Calculated properties

Crystal, Space group, Case, observed, Functional, Remark, Result
HfO₃Zn, #161, "(112̄0) facet, 10.6 Å thin film", -, PET-OMat-S (machine-learned potential), -, surface energy γ 1.3 J m-2
MnSe, #166, "Ni_Mn center, substitution level 1/14", -, LDA, -, total spin moment per cell 3 Bohr magnetons; largest single-site spin moment (m_max) 4.199 Bohr magnetons
CdHgS₄Zn₂, #8, -, -, PBEsol, -, electron band mass 0.11 m_e
LiS₂Sb, #11, -, -, r²SCAN, -, electron band mass 0.42 m_e
HfO₄V, #4, "(0 0 1) facet, 14.9 Å thin film", -, HSE06, "doubtful: the step to a band edge, which was taken from another method's bands, may not hold here", valence band maximum below the vacuum level 4.2 eV
Ag₂Ru, #225, "(1 1 1) facet, 10.8 Å thin film", -, PBEsol, doubtful: it includes the strain energy of another functional's geometry, surface energy γ 1.0 J m-2
NbO, #221, "(1 1 0) facet, 6.9 Å thin film", -, PBEsol, -, mean NN distance 1.984 angstrom; separation of the film's two opposite outermost atomic planes 5.583 angstrom; minimum atomic pair distance r_min 1.945 angstrom
SnSi2Ge3, Imm2, "(010) surface, 12.1 Å film, hydrogen-capped", -, PBE, -, valence band maximum below the vacuum level 3.9 eV
SiC, Imm2, -, "SiC (α, hexagonal, P63mc): hole mass 1 m_e", LDA, doubtful: the gap is so narrow that the bands may be inverted, hole effective mass mh* harmonically averaged over directions 0.474 m_e
CaO₆Sn₂Sr, #225, -, -, PBE+D3, -, electron band mass 0.17 m_e
In2PSb, R3m, "neutral Sb-on-P antisite, 28-atom cell", -, PBEsol, -, mean outward relaxation of the nearest neighbours around the defect 0.203 angstrom; maximum atomic displacement in the host lattice 0.233 angstrom
Sc4InGa3N8, P2/m, -, -, r²SCAN, -, atomic volume 11 Å³/atom
In8AlGaAs10, Pm, -, -, PBEsol, -, atomic volume 27 Å³/atom
Li₂Sc₂Se₃Te, #160, -, -, PBEsol, -, atomic volume 27 Å³/atom
Si₂TiZr, #31, -, -, SevenNet-0 (machine-learned potential), without LO-TO splitting, highest Γ-point phonon frequency 371 cm-1
LiMg2Ga, Fm-3m, "(110) surface, 6.9 Å film", -, r²SCAN, doubtful, density of states within about 0.2 eV of the Fermi energy 0.308 states/eV per atom